Simulation summary

## ZnAl3 [C2/m], (010) surface, 8.4 Å film
HSE results
remark: doubtful: it includes the strain energy of another functional's geometry
surface energy: 0.93 J/m²

## RbCl<sub>2</sub>F [P4/mmm, no. 123], (110)-oriented surface, 16.8 Å slab
PET-MAD-S 1.6 (machine-learned potential) results
surface energy: 0.12 J/m²

## cubic Pt<sub>3</sub>Zr, (111)-oriented surface, 4.6 Å slab
EAM (force field) results
surface energy: 1.77 J/m²

## ordered Ga<sub>0.5</sub>Al<sub>0.5</sub>As [Imm2, no. 44], (100)-oriented surface, 9.3 Å slab
r²SCAN results
surface energy: 0.34 J/m²

## Al<sub>5</sub>Ni<sub>4</sub>Ti [P4/mmm, no. 123], (110)-oriented surface, 8.1 Å slab
HSE results
remark: doubtful: it includes the strain energy of another functional's geometry
surface energy: 1.80 J/m²

## Al<sub>4</sub>Ca [I4/mmm, no. 139], (100)-oriented surface, 6.4 Å slab
r²SCAN results
surface energy: 0.92 J/m²

## HgTlCl<sub>3</sub> [Pnma, no. 62], (100)-oriented surface, 9.1 Å slab
HSE results
remark: doubtful: it includes the strain energy of another functional's geometry
surface energy: 0.12 J/m²

## Bi<sub>2</sub>Ge<sub>2</sub>O<sub>7</sub> [C2/m, no. 12], (110)-oriented surface, 17.0 Å slab
GGA-PBEsol results
surface energy: 0.50 J/m²

## CuCsF<sub>3</sub> [I4/mcm, no. 140], (100)-oriented surface, 12.9 Å slab
rev-vdW-DF2 results
remark: doubtful: it includes the strain energy of another functional's geometry
surface energy: 0.37 J/m²

## USiS [P4/nmm], (100) surface, 5.6 Å film
r²SCAN results
remark: doubtful: it includes the strain energy of another functional's geometry
surface energy: 1.42 J/m²

## Ti<sub>5</sub>S<sub>4</sub> [I4/m, no. 87], (110)-oriented surface, 19.7 Å slab
r²SCAN results
surface energy: 0.68 J/m²

## Bi<sub>2</sub>BaLi<sub>4</sub> [R-3m, no. 166], (10-10)-oriented surface, 7.0 Å slab
GGA-PBEsol results
remark: doubtful: the cells may differ in a second way, such as a distortion that only some of them made, so their differences needn't come from the stated change
surface energy: 0.72 J/m²

## ScB<sub>4</sub> [P4/mbm, no. 127], (100)-oriented surface, 6.9 Å slab
GGA-PBEsol results
surface energy: 2.59 J/m²

## Hg<sub>2</sub>CdTe<sub>3</sub> [Cc, no. 9], (010)-oriented surface, 20.7 Å slab
Stillinger-Weber (force field) results
surface energy: 0.51 J/m²

## W2Mo3 [I4/mmm], (110) surface, 6.7 Å film
EAM (force field) results
surface energy: 2.35 J/m²

## MoN<sub>2</sub> (molybdenum dinitride) [P-6m2, no. 187], (11-20)-oriented surface, 14.4 Å slab
LDA results
remark: doubtful: it includes the strain energy of another functional's geometry
surface energy: 3.56 J/m²

## BaPtTeO6 [P312], (11-20) surface, 7.9 Å film
r²SCAN results
remark: doubtful: the cells may differ in a second way, such as a distortion that only some of them made, so their differences needn't come from the stated change
surface energy: 1.44 J/m²

## L21 InCu<sub>2</sub>Ce, (110)-oriented surface, 7.0 Å slab
MACE-MPA-0 (machine-learned potential) results
surface energy: 1.01 J/m²

## InScSr [P4/nmm, no. 129], (100)-oriented surface, 7.4 Å slab
LDA results
remark: doubtful: it includes the strain energy of another functional's geometry
surface energy: 1.05 J/m²

## L21 InPd<sub>2</sub>Ti, (110)-oriented surface, 6.7 Å slab
MS-B86bl results
remark: doubtful: it includes the strain energy of another functional's geometry
surface energy: 1.36 J/m²

## ordered HgSe<sub>0.5</sub>Te<sub>0.5</sub> [I-42d, no. 122], (110)-oriented surface, 4.5 Å slab
LDA results
remark: doubtful: it includes the strain energy of another functional's geometry
surface energy: 0.23 J/m²

## Cd<sub>3</sub>Mg<sub>2</sub>SeTe<sub>4</sub> [R3m, no. 160], (11-20)-oriented surface, 6.8 Å slab
MACE-MPA-0 (machine-learned potential) results
surface energy: 0.24 J/m²

## Sn<sub>2</sub>AgAu<sub>3</sub> [Cmcm, no. 63], (010)-oriented surface, 7.6 Å slab
HSE12s results
remark: doubtful: it includes the strain energy of another functional's geometry
surface energy: 0.66 J/m²

## AgAu<sub>2</sub>Pd<sub>6</sub> [C2/m, no. 12], (100)-oriented surface, 8.4 Å slab
r2SCAN+SOC results
remark: doubtful: it includes the strain energy of another functional's geometry
surface energy: 1.69 J/m²

## Co<sub>5</sub>Cr [Cm, no. 8], (010)-oriented surface, 6.2 Å slab
MACE-MPA-0 (machine-learned potential) results
surface energy: 2.68 J/m²

## Pd<sub>3</sub>VTi<sub>4</sub> [P4/mmm, no. 123], (110)-oriented surface, 10.2 Å slab
GAM results
remark: doubtful: it includes the strain energy of another functional's geometry
surface energy: 1.98 J/m²

## CuAuY<sub>2</sub>Si<sub>2</sub> [P-6m2, no. 187], (11-20)-oriented surface, 4.2 Å slab
PET-MAD-S 1.6 (machine-learned potential) results
surface energy: 1.49 J/m²

## In<sub>8</sub>Ag [I4/mmm, no. 139], (100)-oriented surface, 19.6 Å slab
GAM results
remark: doubtful: it includes the strain energy of another functional's geometry
surface energy: 0.45 J/m²

## Sn<sub>3</sub>Cu<sub>2</sub> [P6<sub>3</sub>/mmc, no. 194], (0001)-oriented surface, 18.8 Å slab
r2SCAN+rVV10 results
remark: doubtful: it includes the strain energy of another functional's geometry
surface energy: 0.82 J/m²

## Au<sub>2</sub>U [P6/mmm, no. 191], (10-10)-oriented surface, 4.1 Å slab
GGA-PBEsol results
remark: not the ground state
surface energy: 1.65 J/m²

## Al<sub>3</sub>Cu<sub>7</sub> [C2/m, no. 12], (100)-oriented surface, 19.2 Å slab
GGA-PBEsol results
surface energy: 1.78 J/m²

## SrSn2Se3 [Pmc21], (010) surface, 11.0 Å film
r²SCAN results
surface energy: 0.29 J/m²